Simulation summary

At the an independent-particle absorption spectrum (r²SCAN, shifted to HSE06's gap) level, monoclinic RbTeO₂F (#11) shows a double refraction for 589 nm light of 0.169, a refractive index at a wavelength of 589 nm of 1.73 and a theoretical offset of the absorption edge above E_g of 0.02 eV.

According to r²SCAN with spin-orbit coupling, monoclinic HgCoO₂ (#10) has an E_inv (r2SCAN, negative for inverted bands) of 0.66 eV.

According to Boltzmann equation in PET-MAD, on a structure that the potential relaxed and DFT didn't, monoclinic TaOI₂ (#12) (temperature: 300) has a proportion of lattice thermal conductivity due to interband phonon tunnelling at 300 K (Boltzmann transport, machine-learned interatomic potential) of 1 %, a relative contribution of four-phonon processes to the scattering of heat-carrying modes at 300 K, from the Boltzmann transport equation with a machine-learned potential of 10 %, a mean free path above which phonons carry half of the heat at 300 K (Boltzmann transport, machine-learned potential) of 31.6 nm, an a-axis lattice thermal conductivity at 300 K (BTE, machine-learned potential) of 1.22 W m⁻¹ K⁻¹, a lattice contribution to the thermal conductivity along b at 300 K (Boltzmann transport, ML interatomic potential) of 18.42 W m⁻¹ K⁻¹ and a c-axis lattice thermal conductivity at 300 K from the Boltzmann transport equation with a machine-learned potential of 11.76 W m⁻¹ K⁻¹.

According to PET-OMAD, Reuss's bound at 300 K, on a structure that the potential relaxed and DFT didn't, rock-salt niobium carbide (#225) has a Reuss bulk modulus at 300 K from a machine-learning interatomic potential of 261.7 GPa. Experiment gives it a bulk modulus of 300 GPa (ultrasonic).

At the r2SCAN meta-GGA level, tetragonal CaCdPb₂ (#123) shows a ρ_calc of 8.52 g/cm³, a formation energy with respect to competing phases of 36 meV atom⁻¹, an E_coh of 2.56 eV per atom and a DOS at the Fermi level of 0.37 per eV per atom.

At the PBEsol, Reuss's bound at 300 K level, tetragonal BaPd₂P₄ (#139) shows a B_R (300 K, PBEsol) of 97.9 GPa.

According to r2SCAN meta-GGA, tetragonal HfAu₂ (#139) (remark: the magnetic order is undecided) has a maximum local magnetic moment of 0.09 μB, a magnetization of 0.04 T, an abs((N_↑ − N_↓)/(N_↑ + N_↓)) at E_F of 27 % and a ferromagnetic stabilization energy relative to the lowest competing magnetic order of 4 meV per magnetic atom.

At the r²SCAN+rVV10 level, tetragonal Na₂BaSbH (#123) shows a larger of the average electron and hole effective masses of 0.41 m_e and a contrast between the preferred directions of electrons and holes of 12.2.

At the r²SCAN+rVV10 level, Li3TaSe4 (P-43m) shows a net magnetic moment μ of 0.00 μB/atom.

According to r2SCAN meta-GGA, C14 LuTc₂ has a net magnetic moment μ of 0.00 μB/atom.

According to r²SCAN+rVV10, orthorhombic zinc hydroxyfluoride (#62) has an enthalpy of formation of -1.82 eV per atom.

According to r²SCAN+rVV10, monoclinic TcIrB₄ (#11) has an enthalpy of formation of -0.31 eV per atom.

At the r2SCAN meta-GGA level, cubic RbTl₃Br₃Cl (#221) shows a ρ_calc of 5.42 g/cm³, a formation energy with respect to competing phases of 21 meV atom⁻¹ and an E_coh of 2.80 eV per atom.

At the Boltzmann equation in PET-MAD, on a structure that the potential relaxed and DFT didn't level, LaWN3 (Pna21) (temperature: 300) shows an average κ_L at 300 K (MLIP, BTE) of 3.75 W m⁻¹ K⁻¹, a largest eigenvalue of the κ_l tensor at 300 K (MLIP + BTE) of 4.56 W m⁻¹ K⁻¹, a lowest directional lattice thermal conductivity at 300 K from the Boltzmann transport equation with a machine-learning interatomic potential of 2.60 W m⁻¹ K⁻¹, a ratio of maximum to minimum directional lattice thermal conductivity at 300 K from the Boltzmann transport equation with a machine learning interatomic potential of 1.76, an isotropic average of κ_l at 300 K in the absence of isotopic disorder (MLFF-based Boltzmann transport calculation) of 3.76 W m⁻¹ K⁻¹ and a mean frequency-normalised phonon linewidth at 300 K from MLIP-based Boltzmann transport of 2.6 %.

At the DD-r²SCANH with spin-orbit coupling level, monoclinic aluminum tantalate (#13) shows a theoretical band-gap energy of 6.28 eV.

At the r²SCAN, averaged at 300 K level, orthorhombic GeIBr (#59) shows an average effective mass of holes of 0.41 m_e.